Simulation summary

## caesium bromide (CsBr), bromine vacancy migration, CsCl-type, charge state +1
CCSD(T) embedded in RPA+ results
remark: not checked against measurements
migration energy for a nearest-neighbour jump of 4.33 Å: 0.33 eV

## tetragonal SrK2P4O12 in I-4, V_K defect
HSE06 results
remark: further charges may be stable
charge-state transition level (0/-) referenced to the VBM: 0.81 eV
charge-state transition level (0/-) under the CBM: 6.84 eV

## monoclinic LaCsP4O12 in P21, (100) facet, O-terminated, with half a layer of O and PO beneath
r2SCAN results
surface energy γ: 0.48 J/m²

## monoclinic CuBaSi2P3 in P21/m, (001) facet, Ba-terminated, with 2 P beneath, from the bulk band edges
HSE06 results
electron affinity χ: 1.06 eV

## triclinic ZrCa4N4 in P-1, (2-21) facet, ZrCa4N4-terminated, with ZrCa4N4 beneath
r2SCAN results
outward relaxation of surface Zr atoms relative to the slab center: -0.06 angstrom

## orthorhombic CuCoMg4La2 in Amm2, (001) facet, terminated by half a layer of La, with La and 2 Mg beneath
r2SCAN results
work function: 2.70 eV

## monoclinic Bi6HfO16P2 in C2, Bi_i defect
r²SCAN with HSE06 band edges results
ZPL position for hole capture by a center of charge +2: 2.57 eV
lattice reorganization energy λ (h⁺ capture, initial q = +2): 0.74 eV
mean phonon energy ħω for hole capture at q = +2: 52 meV
lower bound on the Huang–Rhys factor S for hole capture in charge state +2: 14.3
classical barrier height Eb for nonradiative h⁺ capture at q = +2: 1.15 eV
free-to-bound emission peak (radiative hole capture, initial q = +2): 1.84 eV

## NbGe2 in P6222, (10-10) surface, ending in half a plane of Nb over 2 Ge
r2SCAN results
outward relaxation of surface Nb atoms relative to the slab center: -0.40 angstrom

## tetragonal Hf3Ba4O10 in I4/mmm, Hf_i defect
DD-RSH-CAM results
charge-state transition level (4+/2+) referenced to the VBM: 5.37 eV
charge-state transition level (4+/2+) under the CBM: 1.06 eV

## orthorhombic Ge2O7S in Pmn21
r²SCAN+rVV10 results
heat of formation: -1.54 eV per atom

## zinc monoselenide (ZnSe), vacancy-assisted diffusion of substitutional cadmium on zinc sites, charge state -2
HSE06 results
migration barrier for 3D percolation: 1.36 eV
energy at the top of the highest solute-atom jump: 0.89 eV

## monoclinic yttrium oxyorthogermanate (Y2GeO5) in C2/c, (10-1) facet, O-terminated, with O and Y beneath
r2SCAN results
height of occupied surface states above the valence-band maximum (VBM): 0.27 eV
mean of the two principal surface stresses (tension positive): 0.6 N/m